Computed values

r2SCAN ΔSCF on r2SCAN+rVV10 geometries run on OH-terminated m-HfO2(-111) (terminal OH: 2.3 nm⁻², bridging OH: 2.3 nm⁻²), surface Hf atom (bonded to 5 O, and to C of the adsorbate; 1.6 Å below the adsorbate-free surface's top heavy atom) beside intact adsorbed C2H2, adsorbed at a surface density of 0.76 × 10¹⁴ per cm² (remark: its lab check passed, but had no case like this; a bond of the surface opens; less sure for a transition metal in a compound) finished: ΔBE(Hf 4f7/2) vs. the substrate peak = -0.23 eV, Hf 4f7/2 CLS in the initial-state approximation, relative to the substrate peak = -0.38 eV, final-state term of ΔE_B(Hf 4f7/2) relative to the substrate peak = 0.15 eV